TiSnTe (space group P4/nmm) | PET-OMat-S (machine-learned potential) | G_VRH: 41.46 GPa | E_VRH: 105.3 GPa | elastic constant C11: 120.4 GPa | elastic constant C12: 72.02 GPa | elastic constant C13: 39.66 GPa | elastic constant C33: 143.0 GPa
Hg3PtSn8 (space group Pm-3m, no. 221), on the lattice of Zn3PtSn8 | r2SCAN meta-GGA | average nearest-neighbor distance: 2.804 angstrom | ⟨dNN⟩ (Hg site, 8-fold coordination): 2.906 angstrom
CaPdAg4 (space group F-43m, no. 216), -1% biaxial strain in the (111) plane | HSE06 hybrid DFT | density of electronic states g(E) within roughly 0.2 eV on either side of the Fermi level: 0.248 states/eV per atom | elastic strain energy: 1.623 meV atom⁻¹ | mean in-plane stress (negative in compression): -1.393 GPa
ZrIrCu (space group Cmcm, no. 63) | HSE06 hybrid DFT | cell volume per atom: 16.4 Å³/atom
Ag2SeI4 (space group I4/m, no. 87) | r2SCAN+D3(BJ)-ATM (remark: without LO-TO splitting) | top zone-centre optical mode: 142 1/cm
MgPb5SSe5 (space group P2/m, no. 10), +1.5% biaxial strain in the (001) plane | PET-OMat-S (machine-learned potential) (remark: without LO-TO splitting) | top zone-centre optical mode: 193 1/cm
In2AlAs2Sb (space group I-4m2, no. 119), at 4.5 GPa | PET-MAD-S 1.6 (machine-learned potential) | cell volume per atom: 26.5 Å³/atom
Rb4CsH5 (space group R-3m) | optB88-vdW | formation enthalpy: -0.13 eV/atom
ZrTiPd (space group P4/nmm, no. 129) | DFT (PBEsol) (remark: without LO-TO splitting) | top zone-centre optical mode: 289 1/cm
ScRuGa (space group Imma, no. 74) | PET-OMat-S (machine-learned potential) | cell volume per atom: 16.8 Å³/atom
AuIrSe2 (space group R-3m, no. 166) | HSE06 hybrid DFT | theoretical energy gap: 1.57 eV
Ti5In (space group P-62m), -0.5% biaxial strain in the (0001) plane | HSE06 hybrid DFT (remark: without LO-TO splitting) | top zone-centre optical mode: 277 1/cm
ordered BeSe0.5Te0.5 (space group I-42d, no. 122) | r2SCAN meta-GGA | a-axis lattice constant: 5.413 angstrom | c: 10.81 angstrom | density: 4.709 g/cm^3 | average nearest-neighbor distance: 2.303 angstrom | min. Te–1NN distance: 2.433 angstrom | longest center-to-vertex distance in the Te coordination polyhedron: 2.433 angstrom
Mg3CuGa2Al3 (space group P-62m) | HSE06 hybrid DFT | lowest ω_opt(Γ) (< 0 if imaginary): 121.2 1/cm
Tl3VSe4 (space group I-43m, no. 217) | DFT-LDA | cell volume per atom: 27.1 Å³/atom
CaCd2ZnTe4 (space group R3m, no. 160) | AM05 | formation enthalpy: -0.60 eV/atom
NbPt2S6 (space group C2/m) | rVV10 | formation enthalpy: -0.60 eV/atom
VPd5 (space group Cmmm, no. 65) | PET-OMat-S (machine-learned potential) | formation enthalpy: -0.23 eV/atom
ZrOs (space group R-3m) | DFT (PBEsol) | density of electronic states g(E) within roughly 0.4 eV on either side of the Fermi level: 0.235 states/eV per atom | G_VRH: 106.2 GPa | E_VRH: 275.8 GPa | elastic constant C11: 364.9 GPa | elastic constant C12: 153.7 GPa | elastic constant C13: 163.7 GPa
HfTiNi2W2 (space group Imm2, no. 44) | DFT (PBEsol) | lowest ω_opt(Γ) (< 0 if imaginary): 31.81 1/cm
ordered CoSi0.75Ge1.25 (space group P-43m, no. 215) | PET-OMAD-S (machine-learned potential) | compression modulus: 156 GPa
Pt3Al (space group Fm-3m, no. 225), on the lattice of Cu3Al | rev-vdW-DF2 (remark: without LO-TO splitting) | top zone-centre optical mode: 346 1/cm
ordered Sn0.25Ge0.125Si0.625 (space group P3m1, no. 156), +1.6% biaxial strain in the (0001) plane, other dimensions held | r2SCAN meta-GGA | theoretical energy gap: 0.00 eV
SrYAl4 (space group F-43m), -1% biaxial strain in the (110) plane | r2SCAN meta-GGA | density: 3.693 g/cm^3 | average nearest-neighbor distance: 2.974 angstrom | min. Al–1NN distance: 2.809 angstrom | longest center-to-vertex distance in the Al coordination polyhedron: 2.867 angstrom | lattice strain Δd/d0 of the (110) planes: 0.544 %
BaSrGa4 (space group F-43m) | r2SCAN+D3(BJ) | formation enthalpy: -0.43 eV/atom
Rb2PbF2Cl2 (space group I4/mmm, no. 139) | AM05 (remark: doubtful: it includes the strain energy of another functional's geometry) | formation enthalpy: -2.08 eV/atom
Pb6CdSe7 (space group I4/mmm, no. 139), -1% biaxial strain in the (110) plane | optB88-vdW | theoretical Eg^dir: 0.492 eV
Ba2V3O9 (space group P21), -0.5% biaxial strain in the (001) plane | HSE06 hybrid DFT | magnetization M: 0.07 μB per atom
FeIr4 (space group R-3m, no. 166) | HSE06 hybrid DFT | formation enthalpy: -0.06 eV/atom
InGaS3 (space group Cmc2_1, no. 36), -2% uniaxial strain along [100] | rVV10 | lowest ω_opt(Γ) (< 0 if imaginary): 38.98 1/cm
L21 TiCu2Al, +1.5% uniaxial strain along [110] | r2SCAN meta-GGA | density of electronic states g(E) within roughly 0.2 eV on either side of the Fermi level: 0.401 states/eV per atom | mean Fermi speed: 5.261 10⁵ m/s | elastic strain energy: 1.364 meV atom⁻¹ | stress along the uniaxial loading direction (positive for tension): 2.495 GPa
Ba2SbZnN (space group P4/mmm) | DFT (PBEsol) | cell volume per atom: 27.4 Å³/atom